Crystal  System  Functional  Remark  Result
SiHI3* → SiHI2* + I* on the Si-terminated (10-11) surface of hexagonal MoSi2  -  harmonic transition-state theory on optB88-vdW//rev-vdW-DF2  the same calculation in rev-vdW-DF2 missed its lab check on barriers; the saddle is mainly another motion than the bond's breaking; further bonds break past the saddle  log10 of the forward rate constant in s⁻¹ (200 °C) 11.4; log10 of the forward rate constant in s⁻¹ (300 °C) 11.7; log10 of the forward rate constant in s⁻¹ (400 °C) 11.9; log10 of the reaction probability per collision from the gas (300 °C) 0.0
*SiH4 → *SiH3 + *H on Mo(110) predosed with oxygen to 10.7 atoms nm⁻²  1.12 nm² surface supercell  harmonic transition-state theory on RPBE//rev-vdW-DF2  an adsorbed state may be short-lived; it may split as it lands; the layer has a lower arrangement that the search missed  log10 of the forward rate constant in s⁻¹ (200 °C) 5.1; log10 of the forward rate constant in s⁻¹ (300 °C) 6.3; log10 of the forward rate constant in s⁻¹ (400 °C) 7.2
H abstraction from adsorbed SiH2OC(CF3)(CHC(CF3)(O)), giving SiHOC(CF3)(CHC(CF3)(O))* + H*, on Cu(111)  -  harmonic transition-state theory on optB88-vdW//rev-vdW-DF2  the same calculation in rev-vdW-DF2 missed its lab check on barriers  log10 of the forward rate constant in s⁻¹ (200 °C) 8.3; log10 of the forward rate constant in s⁻¹ (300 °C) 9.0; log10 of the forward rate constant in s⁻¹ (400 °C) 9.5; log10 of the backward rate constant in s⁻¹ (300 °C, per site at unit coverages) 11.2
surface step SiH2F(ads) → SiH2(ads) + F(ads) on CsCl-structured RuSi(110) with mixed Ru/Si termination  -  harmonic transition-state theory on rev-vdW-DF2  this method missed its lab check on barriers  log10 of the forward rate constant in s⁻¹ (200 °C) 3.3; log10 of the forward rate constant in s⁻¹ (300 °C) 4.9; log10 of the forward rate constant in s⁻¹ (400 °C) 6.1; log10 of the backward rate constant in s⁻¹ (300 °C, per site at unit coverages) 12.3
decomposition of surface-bound Ru(CH3C(CH)C(CH2)CH3) to adsorbed Ru and adsorbed CH3C(CH)C(CH2)CH3 on ruthenium (10-11)  -  harmonic transition-state theory on rev-vdW-DF2  this method missed its lab check on barriers  log10 of the forward rate constant in s⁻¹ (200 °C) 8.9; log10 of the forward rate constant in s⁻¹ (300 °C) 9.5; log10 of the forward rate constant in s⁻¹ (400 °C) 9.9; log10 of the backward rate constant in s⁻¹ (300 °C, per site at unit coverages) 6.8
the reaction Ir(acac)(CO)2* + O* → Ir(acac)(CO)* + CO2* on Ir(111) precovered with 5.0 O per nm²  1.61 nm² cell, acac: acetylacetonate  harmonic transition-state theory on optB88-vdW//rev-vdW-DF2  the same calculation in rev-vdW-DF2 missed its lab check on clean surfaces' barriers; the barrier may be too high, as the path starts above the reactants' lowest state; the barrier may be too low, as DFT didn't follow the whole path; DFT didn't follow the whole path; may be too fast, as any rise to the separated fragments isn't counted  log10 of the forward rate constant in s⁻¹ (200 °C, per site at unit coverages) -7.1; log10 of the forward rate constant in s⁻¹ (300 °C, per site at unit coverages) -3.9; log10 of the forward rate constant in s⁻¹ (400 °C, per site at unit coverages) -1.6
NH2* → NH* + H* on N/Ti-terminated TiN(100)  -  harmonic transition-state theory on optB88-vdW//rev-vdW-DF2  the same calculation in rev-vdW-DF2 missed its lab check on barriers  log10 of the forward rate constant in s⁻¹ (200 °C) -3.9; log10 of the forward rate constant in s⁻¹ (300 °C) -1.1; log10 of the forward rate constant in s⁻¹ (400 °C) 0.9; log10 of the backward rate constant in s⁻¹ (300 °C, per site at unit coverages) 7.3
the reaction CCC* → C2* + C* on Si-terminated IrSi(011) (axes b < a < c)  -  harmonic transition-state theory on optB88-vdW//rev-vdW-DF2  the same calculation in rev-vdW-DF2 missed its lab check on barriers  log10 of the forward rate constant in s⁻¹ (200 °C) -3.9; log10 of the forward rate constant in s⁻¹ (300 °C) -0.9; log10 of the forward rate constant in s⁻¹ (400 °C) 1.2; log10 of the backward rate constant in s⁻¹ (300 °C, per site at unit coverages) 6.5
AlH(CH2CHCH2)* → Al(CH2CHCH2)* + H* on Al/Rh-terminated RhAl(110)  -  harmonic transition-state theory on optB88-vdW//rev-vdW-DF2  the same calculation in rev-vdW-DF2 missed its lab check on barriers  log10 of the forward rate constant in s⁻¹ (200 °C) 12.9; log10 of the forward rate constant in s⁻¹ (300 °C) 12.9; log10 of the forward rate constant in s⁻¹ (400 °C) 13.0; log10 of the backward rate constant in s⁻¹ (300 °C, per site at unit coverages) 12.4
surface reaction MoF6(ads) → MoF5(ads) + F(ads) on the Mo/N-terminated (001) plane of β-Mo2N  -  harmonic transition-state theory on rev-vdW-DF2  this method missed its lab check on barriers; the barrier may be too low, as DFT didn't follow the whole path  log10 of the forward rate constant in s⁻¹ (200 °C) 10.9; log10 of the forward rate constant in s⁻¹ (300 °C) 11.1; log10 of the forward rate constant in s⁻¹ (400 °C) 11.3; log10 of the backward rate constant in s⁻¹ (300 °C, per site at unit coverages) -8.1; log10 of the reaction probability per collision from the gas (300 °C) 0.0
reaction Co(NO)* → Co* + NO* on Si-terminated CoSi2(111) precovered with 2.7 Co per nm²  1.12 nm² surface supercell  harmonic transition-state theory on r2SCAN+rVV10//rev-vdW-DF2  the same calculation in rev-vdW-DF2 missed its lab check on clean surfaces' barriers; may include the slab's own magnetism; the program warned about an electronic state  log10 of the forward rate constant in s⁻¹ (200 °C) -4.6; log10 of the forward rate constant in s⁻¹ (300 °C) -1.6; log10 of the forward rate constant in s⁻¹ (400 °C) 0.6; log10 of the backward rate constant in s⁻¹ (300 °C, per site at unit coverages) -1.8
the reaction cyclo[CCHCH2CHCHCHCH2CH]* → cyclo[CCCH2CHCHCHCH2CH]* + H* on Rh(111)  -  harmonic transition-state theory on r2SCAN+rVV10//rev-vdW-DF2  the same calculation in rev-vdW-DF2 missed its lab check on barriers; the slab's lower magnetic state isn't used  log10 of the forward rate constant in s⁻¹ (200 °C) 9.3; log10 of the forward rate constant in s⁻¹ (300 °C) 10.0; log10 of the forward rate constant in s⁻¹ (400 °C) 10.4; log10 of the backward rate constant in s⁻¹ (300 °C, per site at unit coverages) 7.7